Simulation summary

With r²SCAN+rVV10, we obtain for InMo3Te3 (P63/m) a states at Fermi level with spin-orbit coupling of 0.06 per eV per atom.
With r²SCAN, we obtain for Ba2CuO3 (Immm) (at 600 K) a frequency below which heat is carried (50%) of 57 cm-1 and a frequency below which heat is carried (90%) of 215 cm-1.
Calculations on ZnBe3O4 (#121) with r²SCAN (remark: signs depend on the cell's orientation) yield a piezoelectric strain coefficient (d14) of -1.6 pC/N and a piezoelectric strain coefficient (d36) of -1.9 pC/N.
Calculations on BaSrZrSnO6 (F-43m) with r²SCAN yield a mean electronic permittivity of 4.12.
Calculations on BaYCuTe2Se (#63) with r²SCAN+rVV10 yield an isochoric specific heat at 298 K of 0.233 J/(g K).
With r²SCAN+U, we obtain for SrLaCrO4 (#107) a net magnetic moment of 0.00 μB/atom.
With HSE06+SOC, we obtain for hole transport in cubic tripotassium hexafluoroaluminate (remark: The holes are so heavy that they may hop rather than move in bands, which the calculation assumes) a Seebeck coefficient at 900 K (doping 1e+18 per cm³) of 908 μV/K, a Seebeck coefficient at 900 K (doping 1e+19 per cm³) of 709 μV/K, a Seebeck coefficient at 900 K (doping 1e+20 per cm³) of 511 μV/K and a Seebeck coefficient at 900 K (doping 1e+21 per cm³) of 311 μV/K.
With r²SCAN, we obtain for B4C (Cm) an isochoric specific heat at 298 K of 0.927 J/(g K).
Calculations on electron carriers in In2TeS4 (#87) with r²SCAN+SOC yield a Seebeck coefficient at 300 K (doping 1e+18 per cm³) of -465 μV/K, a Seebeck coefficient at 300 K (doping 1e+19 per cm³) of -271 μV/K, a Seebeck coefficient at 300 K (doping 1e+20 per cm³) of -106 μV/K and a Seebeck coefficient at 300 K (doping 1e+21 per cm³) of -23 μV/K.
With r²SCAN, we obtain for NaAs (#14) (remark: without LO-TO splitting) a highest zone-center phonon frequency of 231 cm-1.
Calculations on Hf4BiAsP2 (#187) with r²SCAN yield a plasma energy (a) of 2.7 eV and a plasma energy (c) of 1.9 eV.
Calculations on LiBaB3S6 (#9) with r²SCAN (remark: without LO-TO splitting) yield a highest zone-center phonon frequency of 945 cm-1.
Calculations on Ti7TaN8 (Fm-3m) with r²SCAN yield a mean linear thermal expansion at 300 K of 7.4 ppm/K, a mean linear thermal expansion from 300 to 1000 K of 9.0 ppm/K, a fully quasi harmonic thermal expansion at 300 K of 7.7 ppm/K, an electrons part of thermal expansion of 0.1 ppm/K, a mean Gruneisen parameter at 300 K of 1.99 and a thermal pressure at 300 K of 6.5 MPa/K.
With r²SCAN, we obtain for Nd3CuSiS7 (P63) a rms displacement at 298 K (Nd, c) of 0.086 Å, a rms displacement at 298 K (Nd, perpendicular to c) of 0.082 Å, a rms displacement at 298 K (Cu, c) of 0.129 Å, a rms displacement at 298 K (Cu, perpendicular to c) of 0.090 Å, a rms displacement at 298 K (Si, c) of 0.074 Å and a rms displacement at 298 K (Si, perpendicular to c) of 0.084 Å.
With r²SCAN+SOC, we obtain for hole transport in Sn6SiO8 (#216) a Seebeck coefficient at 900 K (doping 1e+18 per cm³) of 776 μV/K, a Seebeck coefficient at 900 K (doping 1e+19 per cm³) of 578 μV/K, a Seebeck coefficient at 900 K (doping 1e+20 per cm³) of 379 μV/K and a Seebeck coefficient at 900 K (doping 1e+21 per cm³) of 178 μV/K.
Calculations on hole transport in Sr8Cu3In4N5 (#71) with r²SCAN+SOC (remark: The undoped crystal's own electrons and holes change the coefficient by 10 μV/K or more up to 10²⁰ per cm³ at 300 K, up to 10²⁰ at 600 K and up to 10²¹ at 900 K, and the second set's often at heavier doping and lower temperature too. Those values, of which some even have their sign reversed, hang on the overlap, and on giving electrons and holes the same relaxation time. r2SCAN can close a real gap) yield a Seebeck coefficient at 300 K (doping 1e+18 per cm³) of -8 μV/K, a Seebeck coefficient at 300 K (doping 1e+19 per cm³) of -8 μV/K, a Seebeck coefficient at 300 K (doping 1e+20 per cm³) of -5 μV/K and a Seebeck coefficient at 300 K (doping 1e+21 per cm³) of 25 μV/K.
Calculations on spinel zinc thiochromite (300 K) with r²SCAN yield a lattice thermal conductivity of 22 W/(m K), an isotopically pure lattice thermal conductivity of 22 W/(m K), a lattice thermal conductivity in 100 nm grains of 8.5 W/(m K), a lattice thermal diffusivity of 11 mm²/s, an isochoric heat capacity of 2.03 MJ/(m³ K) and a heat capacity weighted anharmonic linewidth percent of frequency of 0.61.
Calculations on claudetite (arsenious oxide) (300 K) with r²SCAN+rVV10 yield a median speed (heat carriers along the best direction) of 1.7 km/s and a median lifetime (heat carriers along the best direction) of 6.3 ps.
With r²SCAN, we obtain for Fe6GaGe (#123) a mean phonon frequency (Fe) of 210 cm-1, a mean phonon frequency (Ga) of 190 cm-1 and a mean phonon frequency (Ge) of 183 cm-1.
Calculations on Sr6N2Te3 (#167) with r²SCAN+rVV10 yield an isochoric specific heat at 298 K of 0.276 J/(g K).
Calculations on MgGa2Te4 (#121) (600 K) with r²SCAN+rVV10 yield a median speed (heat carriers along the worst direction) of 1.3 km/s and a median lifetime (heat carriers along the worst direction) of 25 ps.
With r²SCAN+rVV10 and r²SCAN, we obtain for K3MoO(SH)S3 (Pmn21) an elastic constant (C44) of 10.5 GPa, an elastic constant (C55) of 13.4 GPa and an elastic constant (C66) of 11.5 GPa.
With r²SCAN, we obtain for zinc monoselenide (#160) (300 K) a median free path (heat carriers) of 110 nm, a median speed (heat carriers) of 2.3 km/s and a median lifetime (heat carriers) of 47 ps.
Calculations on silicon diphosphate (#14) (600 K) with r²SCAN yield a lattice thermal conductivity within one 100 nm grain (a) of 8.9 W/(m K), a lattice thermal conductivity within one 100 nm grain (b) of 6.1 W/(m K) and a lattice thermal conductivity within one 100 nm grain (c) of 7.4 W/(m K).